compound & symmetry & system & method & remark & result \\
\hline
Sr$_3$Ga$_2$N$_4$ & Pnna, no. 52 & mobile holes (h⁺) & HSE06+SOC & - & peak thermoelectric power factor per relaxation time at 300 K 15 ×10¹⁰ W/(m K² s); peak thermoelectric power factor per relaxation time at 600 K 18 ×10¹⁰ W/(m K² s); peak thermoelectric power factor per relaxation time at 900 K 19 ×10¹⁰ W/(m K² s) \\
AgCuCdSnSe$_4$ & I$\bar{4}$, no. 82 & CB electrons & HSE06+SOC & - & maximum power factor per unit relaxation time (PF/τ) for Seebeck magnitudes ≥ 100 μV/K at 600 K 3.0 ×10¹⁰ W/(m K² s); maximum power factor per unit relaxation time (PF/τ) for Seebeck magnitudes ≥ 100 μV/K at 900 K 7.0 ×10¹⁰ W/(m K² s) \\
KTbGeS4 & P21 & holes & r2SCAN+SOC & - & peak thermoelectric power factor per relaxation time at 300 K 10 ×10¹⁰ W/(m K² s); peak thermoelectric power factor per relaxation time at 600 K 17 ×10¹⁰ W/(m K² s); peak thermoelectric power factor per relaxation time at 900 K 23 ×10¹⁰ W/(m K² s) \\
AgCu$_2$TaS$_4$ & P$\bar{4}$2m, no. 111 & CB electrons & r2SCAN+SOC & - & peak thermoelectric power factor per relaxation time at 300 K 12 ×10¹⁰ W/(m K² s); peak thermoelectric power factor per relaxation time at 600 K 24 ×10¹⁰ W/(m K² s); peak thermoelectric power factor per relaxation time at 900 K 29 ×10¹⁰ W/(m K² s) \\
Ag$_2$GeS$_3$ & Cmc2$_1$, no. 36 & CB electrons & HSE06+SOC & - & peak thermoelectric power factor per relaxation time at 300 K 1.8 ×10¹⁰ W/(m K² s); peak thermoelectric power factor per relaxation time at 600 K 4.9 ×10¹⁰ W/(m K² s); peak thermoelectric power factor per relaxation time at 900 K 8.3 ×10¹⁰ W/(m K² s) \\
ordered Sr$_{0.5}$Ca$_{0.5}$TiO$_3$ & Pmc2$_1$, no. 26 & CB electrons & HSE06+SOC & - & peak thermoelectric power factor per relaxation time at 300 K 24 ×10¹⁰ W/(m K² s); peak thermoelectric power factor per relaxation time at 600 K 63 ×10¹⁰ W/(m K² s); peak thermoelectric power factor per relaxation time at 900 K 97 ×10¹⁰ W/(m K² s) \\
Ga$_3$AsSe$_3$ & Cm, no. 8 & CB electrons & r2SCAN+SOC & The undoped crystal's own electrons and holes change the coefficient by 10 μV/K or more up to 10¹⁸ per cm³ at 900 K, and the second set's often at heavier doping and lower temperature too. Those values hang on the gap, and on giving electrons and holes the same relaxation time. r2SCAN usually makes a gap too narrow. HSE06 gives these bands a gap of 1.31 eV & peak thermoelectric power factor per relaxation time at 300 K 6.2 ×10¹⁰ W/(m K² s); peak thermoelectric power factor per relaxation time at 600 K 22 ×10¹⁰ W/(m K² s); peak thermoelectric power factor per relaxation time at 900 K 44 ×10¹⁰ W/(m K² s) \\
Rb$_2$Se$_3$ & Cmc2$_1$, no. 36 & mobile holes (h⁺) & r2SCAN+SOC & The undoped crystal's own electrons and holes change the coefficient by 10 μV/K or more up to 10¹⁹ per cm³ at 900 K, and the second set's often at heavier doping and lower temperature too. Those values, of which some even have their sign reversed, hang on the gap, and on giving electrons and holes the same relaxation time. r2SCAN usually makes a gap too narrow. HSE06 gives these bands a gap of 1.55 eV & peak thermoelectric power factor per relaxation time at 300 K 8.4 ×10¹⁰ W/(m K² s); peak thermoelectric power factor per relaxation time at 600 K 11 ×10¹⁰ W/(m K² s); peak thermoelectric power factor per relaxation time at 900 K 11 ×10¹⁰ W/(m K² s) \\
CaCO$_3$ & P321, no. 150 & mobile holes (h⁺) & r2SCAN+SOC & - & peak thermoelectric power factor per relaxation time at 300 K 21 ×10¹⁰ W/(m K² s); peak thermoelectric power factor per relaxation time at 600 K 32 ×10¹⁰ W/(m K² s); peak thermoelectric power factor per relaxation time at 900 K 31 ×10¹⁰ W/(m K² s) \\
Ba$_3$SrNb$_2$O$_9$ & P$\bar{3}$m1, no. 164 & CB electrons & HSE06+SOC & - & peak thermoelectric power factor per relaxation time at 300 K 32 ×10¹⁰ W/(m K² s); peak thermoelectric power factor per relaxation time at 600 K 62 ×10¹⁰ W/(m K² s); peak thermoelectric power factor per relaxation time at 900 K 83 ×10¹⁰ W/(m K² s) \\
LaY2ScSe6 & R3 & holes & HSE06+SOC & - & maximum power factor per unit relaxation time (PF/τ) for Seebeck magnitudes ≥ 100 μV/K at 300 K 5.4 ×10¹⁰ W/(m K² s) \\
Mg6HfO8 & Fm-3m & holes & r2SCAN+SOC & - & peak thermoelectric power factor per relaxation time at 300 K 26 ×10¹⁰ W/(m K² s); peak thermoelectric power factor per relaxation time at 600 K 34 ×10¹⁰ W/(m K² s); peak thermoelectric power factor per relaxation time at 900 K 37 ×10¹⁰ W/(m K² s) \\
ordered ZnSnSb$_{1.5}$P$_{0.5}$ & C2, no. 5 & CB electrons & HSE06+SOC & - & peak thermoelectric power factor per relaxation time at 300 K 10 ×10¹⁰ W/(m K² s); peak thermoelectric power factor per relaxation time at 600 K 35 ×10¹⁰ W/(m K² s); peak thermoelectric power factor per relaxation time at 900 K 64 ×10¹⁰ W/(m K² s) \\
Ba$_2$AgCuS$_2$F$_2$ & P$\bar{4}$m2, no. 115 & mobile holes (h⁺) & r2SCAN+SOC & - & peak thermoelectric power factor per relaxation time at 300 K 13 ×10¹⁰ W/(m K² s); peak thermoelectric power factor per relaxation time at 600 K 23 ×10¹⁰ W/(m K² s); peak thermoelectric power factor per relaxation time at 900 K 29 ×10¹⁰ W/(m K² s) \\
ordered Bi$_2$Te$_{2.5}$Se$_{0.5}$ & C2/m, no. 12 & mobile holes (h⁺) & HSE06+SOC & - & peak thermoelectric power factor per relaxation time at 300 K 3.7 ×10¹⁰ W/(m K² s); peak thermoelectric power factor per relaxation time at 600 K 4.1 ×10¹⁰ W/(m K² s); peak thermoelectric power factor per relaxation time at 900 K 1.8 ×10¹⁰ W/(m K² s) \\
GeF$_2$ & P2$_1$2$_1$2$_1$, no. 19 & CB electrons & r2SCAN+SOC & - & maximum power factor per unit relaxation time (PF/τ) for Seebeck magnitudes ≥ 100 μV/K at 300 K 8.3 ×10¹⁰ W/(m K² s) \\